- α-cristobalite SiO2(101) with 4.9 single silanols per nm², reaction Ru(chd)(CO)3 → Ru(chd)(CO)2* + CO (neutral ligand's displacement; chd = 1,3-cyclohexadiene), 1.63 nm² cell: HSE06-D3(BJ)//r2SCAN+rVV10 (remark: not checked against measurements) E_a (relative to the adsorbed state) 1.58 eV, energy of the transition state above the separated reactants 0.87 eV, reverse activation barrier measured from the adsorbed final state 0.23 eV, overall energy barrier including desorption (largest rise from any state to a later one) 1.58 eV
- H-terminated Si(100)-(2×1), one H per surface dimer atom, reaction B2H6 → B2H5* + H* (opening one of the surface's Si-Si bonds), cell footprint 1.18 nm²: ωB97M-V//r2SCAN+rVV10 (remark: r2SCAN+rVV10 missed its lab check on barriers; a lower path may exist) activation energy E_a referenced to the adsorbed state 3.41 eV, saddle-point energy relative to the isolated reactants 3.15 eV
- 2×1-reconstructed Si(001) with rebonded SB steps, otherwise H-terminated, reaction AsH3(g) → AsH2* + H* (dissociative adsorption; AsH2 goes to the Si atom and H to the Ge atom) at two neighbouring rebonded atoms at a step's foot (bare Si and bare Ge), cell cross-section 4.73 nm² parallel to the surface: r2SCAN+rVV10 (remark: this method missed its lab check on barriers) E_a (relative to the adsorbed state) 0.05 eV, energy of the transition state above the separated reactants -0.82 eV, reverse barrier 1.59 eV
- bilayer-stepped 4H-SiC(000-1), otherwise H-saturated, reaction C2H4(g) → C2H4* (addition to dangling bonds; one C atom bonds to each site) at an atom of a step's edge and a top atom bonded to it (bare Si and bare C), cell cross-section 2.62 nm² parallel to the surface: RPBE//r2SCAN+rVV10 (remark: r2SCAN+rVV10 missed its lab check on barriers) E_a (relative to the adsorbed state) 0.28 eV, energy of the transition state above the separated reactants 0.46 eV, reverse barrier 2.04 eV, overall barrier height, largest energy difference between any state and a later, higher one 0.46 eV
- m-HfO2(-111) surface with mixed hydroxylation, 2.3 bridging and 2.3 terminal OH per nm², reaction O-H* + O-Hf(MeCp)2(OMe)* → (O)2Hf(MeCp)2* + MeOH (later ligand exchange; following O-H* + Hf(MeCp)2Me(OMe) → O-Hf(MeCp)2(OMe)* + CH4; the grafted Hf is bonded to one O of the surface), cell cross-section 1.31 nm² parallel to the surface: RPBE//r2SCAN+rVV10 (remark: r2SCAN+rVV10 missed its lab check on barriers; other bonds change too) E_act 1.38 eV, reverse activation barrier measured from the adsorbed final state 0.04 eV, overall energy barrier including desorption (largest rise from any state to a later one) 1.38 eV
- bare GaN(000-1)-2×2 surface with Ga adatoms, reaction CH4(g) → CH3* + H* (dissociative adsorption; CH3 goes to the Ga adatom and H to the N rest atom) at an adatom and the nearest rest atom (bare Ga and bare N), cell cross-section 1.05 nm² parallel to the surface: r2SCAN+rVV10 (remark: this method missed its lab check on barriers) E_a (relative to the adsorbed state) 0.99 eV, energy of the transition state above the separated reactants 0.79 eV, reverse barrier 3.34 eV, overall barrier height, largest energy difference between any state and a later, higher one 0.99 eV
- Ge(100)-(2×1):H with one H per dimer atom, etch step (*Ge)GeF3 + HCl(g) → *GeH + GeClF3(g) (HCl breaking the last Ge-Ge back bond; once the site has reacted with 2 HF), computational cell spanning 1.28 nm² in the surface plane: rev-vdW-DF2//r2SCAN+rVV10 (remark: r2SCAN+rVV10 missed its lab check on barriers; other bonds change too) forward barrier from the adsorbed state 1.55 eV, ΔE_TS vs. isolated reactants 1.27 eV
- (0001) surface of β-Si3N4 with 6.0 OH and 6.0 NH groups per square nanometre, reaction EtOH → OEt* + H* (by O-H scission, opening one of the surface's Si-N bonds; EtOH = ethanol), cell footprint 1.50 nm²: optB88-vdW//r2SCAN+rVV10 (remark: r2SCAN+rVV10 missed its lab check on barriers; the slab has a lower form) activation energy E_a referenced to the adsorbed state 2.30 eV, saddle-point energy relative to the isolated reactants 1.47 eV
- Cu(100), with half a layer of Cl in fourfold hollows (c(2×2)), reaction H2 → H* + H* (on the surface's metal atoms), cell footprint 1.01 nm²: optB88-vdW//r2SCAN+rVV10 (remark: r2SCAN+rVV10 missed its lab check on barriers) activation energy E_a referenced to the adsorbed state 1.83 eV, saddle-point energy relative to the isolated reactants 1.77 eV
- α-Al2O3(0001), hydroxylated, 15.3 bridging OH groups/nm², reaction O-H* + W(NtBu)2(NMe2)2 → O-W(NtBu)2(NMe2)* + HNMe2 (first ligand exchange), cell cross-section 1.37 nm² parallel to the surface: RPBE//r2SCAN+rVV10 (remark: r2SCAN+rVV10 missed its lab check on barriers; a lower path may exist) E_a (relative to the adsorbed state) 1.84 eV, energy of the transition state above the separated reactants 2.45 eV
- TiN(100) (clean surface), reaction H2 → H* + H* (on the surface's metal atoms), cell footprint 1.16 nm²: r2SCAN+rVV10 (remark: this method missed its lab check on barriers) activation energy E_a referenced to the adsorbed state 1.18 eV, saddle-point energy relative to the isolated reactants 1.01 eV